First-principles data

crystal & symmetry & system & theory & remark & result \\
\hline
FeNa$_{3}$O$_{6}$V$_{2}$ & C2/m, #12 & - & r²SCAN & - & maximum atom-resolved spin moment 4.060 μB \\
Ba$_{2}$O$_{6}$SnTi & P4/mmm, #123 & uniaxially strained by +1% along [001] & r²SCAN+rVV10 & doubtful & hole eff. mass (directional harmonic avg.) 1.159 m₀ \\